1. Mn2Fe2Ni3 (R3m): PET-OMat-S (machine-learned potential) minimum optical phonon frequency ω_min at the Γ point (imaginary modes negative) 68.51 cm⁻¹
2. Rb3CoH6 (Fm-3m): DFT-HSE06 minimum optical phonon frequency ω_min at the Γ point (imaginary modes negative) 78.59 cm⁻¹
3. chalcopyrite lithium aluminum telluride: DFT-PBEsol minimum optical phonon frequency ω_min at the Γ point (imaginary modes negative) 45.39 cm⁻¹, relative permittivity ε_r (electronic contribution, averaged over directions) 6.302, long-wavelength refractive index n_∞ averaged over polarisation directions 2.510, refractive index difference n_e − n_o 0.066
4. ordered Hf0.5Ti1.5MoGe2 (Amm2): PET-OMat-S (machine-learned potential) minimum optical phonon frequency ω_min at the Γ point (imaginary modes negative) 91.96 cm⁻¹
5. ordered Hg0.5Cd0.5Se0.5Te0.5 (Pmn2_1): SevenNet-l3i5 (machine-learned potential) minimum optical phonon frequency ω_min at the Γ point (imaginary modes negative) 19.73 cm⁻¹
6. ScPtAu7 (Imm2): SevenNet-0 (machine-learned potential) minimum optical phonon frequency ω_min at the Γ point (imaginary modes negative) 45.32 cm⁻¹
7. CaAuZn2Ge (I4mm): DFT-r2SCAN minimum optical phonon frequency ω_min at the Γ point (imaginary modes negative) 66.61 cm⁻¹
8. BAl6P2As5 (Imm2): PET-OMAD-S (machine-learned potential) minimum optical phonon frequency ω_min at the Γ point (imaginary modes negative) 55.54 cm⁻¹
9. cadmium bromide, two-dimensional (2D) nanosheet: DFT-r2SCAN minimum optical phonon frequency ω_min at the Γ point (imaginary modes negative) 75.30 cm⁻¹
10. Pd7AlGe2 (I4/mmm): PET-OMat-S (machine-learned potential) minimum optical phonon frequency ω_min at the Γ point (imaginary modes negative) 74.35 cm⁻¹
11. ordered Ba0.5Sr0.5TiO3 (P4mm): DFT-PBEsol minimum optical phonon frequency ω_min at the Γ point (imaginary modes negative) -76.90 cm⁻¹, relative permittivity ε_r (electronic contribution, averaged over directions) 6.303, long-wavelength refractive index n_∞ averaged over polarisation directions 2.511, refractive index difference n_e − n_o -0.077 [experiment: Ba0.5Sr0.5TiO3 (alloy, Pm-3m): electronic permittivity 5.37 (298 K, square of refractive index, film deposited at 0% OMR, refractive index squared), refractive index 2.45 (film, at 470 nm, 298 K)]
12. ordered YSc0.5Al0.5N2 (C2/m): DFT-PBEsol minimum optical phonon frequency ω_min at the Γ point (imaginary modes negative) 100.4 cm⁻¹
13. Ir2Ga2Sn (P-3m1): DFT-PBEsol minimum optical phonon frequency ω_min at the Γ point (imaginary modes negative) 85.62 cm⁻¹
14. H3CdSCl3 (Pm): PET-MAD-S 1.6+D3(BJ) (machine-learned potential) minimum optical phonon frequency ω_min at the Γ point (imaginary modes negative) 52.53 cm⁻¹
15. ZrNi7 (P-6m2): MACE-MPA-0 (machine-learned potential) minimum optical phonon frequency ω_min at the Γ point (imaginary modes negative) 91.77 cm⁻¹
16. Rb2ScRuO6 (Fm-3m): DFT-PBEsol minimum optical phonon frequency ω_min at the Γ point (imaginary modes negative) 131.4 cm⁻¹